Computed values

## hexagonal TaC (space group P6_3/mmc, No. 194), neutral native C interstitial (C_i), 36-atom cell
r2SCAN results
largest shift of a host atom: 0.206 Å

## Ca5Ga3 (space group Fmmm), neutral Ca-on-Ga antisite (site 2 of 3), 32-atom cell
r2SCAN results
largest shift of a host atom: 0.560 Å

## tetragonal Sr2CaAu4Ga3 (space group P-4m2, No. 115), neutral native Ca interstitial (Ca_i), 30-atom cell
r2SCAN results
largest shift of a host atom: 2.890 Å

## hexagonal La6RhZn2 (space group P-62m, No. 189), neutral native Zn interstitial (Zn_i), 27-atom cell
r2SCAN results
largest shift of a host atom: 1.167 Å